Calculated properties

We ran a search for hops corrected in HSE06 (with a learned potential, which alone relaxed some or all structures) on ZnV3O7 in Pnma (ion: Zn, by: vacancy, directions: 1) and found that its migration barrier for Zn by vacancies along the easiest path, by HSE06 is 1.88 eV.